First-principles data

At the r2SCAN meta-GGA level, the (112) surface of BCo₂ (I4/mcm) shows an E_surf of 2.8 J/m^2.